r²SCAN+DMFT at 600 K with a fixed double counting, paramagnetic, from the conductivity under 0.5 eV predicts that FeMnMg (Amm2, No. 38) (double counting: fixed, bands: r2scan, kelvin: 600, wavelength: 5000) has a plasma energy of the conductivity under 0.5 eV by DMFT of 4.08 eV.
DFT-r2SCAN predicts that the (001) surface of Ca2Ge2As3P (C2, No. 5) (remark: perhaps lowered by a distortion) has a surface energy of 0.60 J/m².